Simulation summary

tetragonal Zn3InMgCa [#139] | HSE06 (remark: doubtful: the cell and its end members may not have kept one structure) | E_mix (ref. CaMg2Zn3 and CaIn2Zn3, both P4/mmm) -9.635 meV per atom